r2SCAN shifted to the HSE06 gap predicts that MgSc2O4 (Fd-3m) has a refractive index at long wavelengths of 1.87, an electronic permittivity of 3.50, a refractive index at 589 nm of 1.90, a Abbe number of 43, an onset of direct absorption at 1 per μm of 5.97 eV and a theoretical onset above band gap of 0.24 eV.